delafossite silver aluminum oxide (01-12) surface (space group R-3m) by r2SCAN -> E_vac − E_VBM 5.31 eV
monoclinic ordered SnTe0.2S0.8 (010) surface (space group Cc) by r2SCAN -> E_vac − E_VBM 4.90 eV
cubic Ra2CaWO6 (radium calcium tungsten oxide) (space group Fm-3m), (110) face by r2SCAN+U -> E_vac − E_VBM 5.22 eV
half-Heusler ScNiSb (110) surface, spin-paired calculation by r2SCAN -> E_vac − E_VBM 3.90 eV
orthorhombic ordered Hf0.5Zr0.5O2 (010) surface (space group Cmmm) by r2SCAN -> E_vac − E_VBM 7.42 eV
tetragonal MgBeSe2 (magnesium beryllium selenide) (space group I-42d), (102) face by r2SCAN -> E_vac − E_VBM 6.33 eV
rhombohedral Rb2YScS4 (rubidium yttrium scandium sulfide) (space group R-3m), (01-18) face by r2SCAN -> E_vac − E_VBM 4.61 eV
rhombohedral Ba6CoSc2Ta3O18 (10-14) surface (space group R-3m), spin-paired calculation by r2SCAN+rVV10 -> E_vac − E_VBM 3.90 eV
ilmenite-type TiSnO3 (space group R-3), (0001) surface by r2SCAN+rVV10 -> E_vac − E_VBM 4.93 eV
hexagonal cadmium sulphide (0001) surface (space group P63/mmc) by r2SCAN+D4 -> E_vac − E_VBM 5.94 eV [experimental value: CdS (phase not stated): ionisation energy 7.26 eV (photothreshold)]
monoclinic Cs2RbBi2NbV2O12 (010) surface (space group C2/c) by PBEsol -> E_vac − E_VBM 4.98 eV
monoclinic ordered Mg0.25Cd0.25Zn0.5As (001) surface (space group P21) by r2SCAN -> E_vac − E_VBM 4.66 eV
monoclinic Ag4AsPS6 (010) surface (space group Cm) by r2SCAN -> E_vac − E_VBM 5.72 eV
monoclinic Bi2AsS2 (20-1) surface (space group C2/m) by r2SCAN+rVV10 -> E_vac − E_VBM 4.25 eV
tetragonal ordered Mg0.5Hg0.25Zn0.25Se (102) surface (space group I-42m) by r2SCAN+rVV10 -> E_vac − E_VBM 6.14 eV
rhombohedral Ag3Au3Ge10P12 (11-20) surface (space group R3m) by r2SCAN+rVV10 -> E_vac − E_VBM 5.02 eV